Simulation summary

Pd2PtCuHg2 (space group #99) / DFT-r2SCAN / theoretical density: 15.03 g/cm3 / energy above the convex hull of competing phases: 44 meV/atom / cohesive energy (E_coh): 3.28 eV atom⁻¹ / DOS at E_F: 0.25 per eV per atom
Mn2AlSn3Si3 (space group I4mm), double counting: fixed, bands: pbesol, kelvin: 600 / PBEsol+DMFT at 600 K with a fixed double counting, paramagnetic / DMFT-calculated electronic gap of the paramagnet: 0.0 eV / ratio of the DMFT effective mass to the band mass: 1.16 / DMFT Sommerfeld coefficient C_el/T per formula unit: 11.5 mJ/(mol K²) / long-time μ_loc (DMFT): 0.21 μB / largest instantaneous local magnetic moment along one axis from DMFT: 1.79 μB
Cs3FeI5F (space group #7) / r2SCAN+U / calculated E_gap: 1.13 eV
MnNi4Al6 (space group #71), double counting: fixed, bands: pbesol, kelvin: 600 / PBEsol+DMFT at 600 K with a fixed double counting, paramagnetic / DMFT-calculated electronic gap of the paramagnet: 0.0 eV / largest long-time local moment (z component, paramagnetic DMFT): 1.88 μB / largest instantaneous local magnetic moment along one axis from DMFT: 2.50 μB